Compound, Symmetry, Functional, States at Fermi level with spin-orbit coupling [per eV per atom]
RhGdI, "P-3m1, #164", r²SCAN+rVV10, 0.11